Calculated properties

alpha-Sn(110) slab, 7.1 Å layer with hydrogen surface passivation / r²SCAN / calculated lowest direct band-gap energy E_dir 1.161 eV; vs experiment: bulk Sn (α (gray tin), Fd-3m): band gap = 0.0 eV (zero-gap)
CoNiGeSi [P21] / PBE / cell length a 4.562 Å / b lattice parameter 4.585 Å / lattice parameter c 4.581 Å / density ρ 7.569 g cm⁻³ / average nearest-neighbor distance 2.352 Å / cell angle beta (conventional cell) 90.94 deg
Be2S6SeTeZn6 [Pm] / PBE (remark: doubtful: it includes the strain energy of another functional's geometry) / ΔH_f -0.71 eV per atom
Si2CN4 [Aea2], (100) surface, 5.5 Å film / PBE / electron affinity 2.87 eV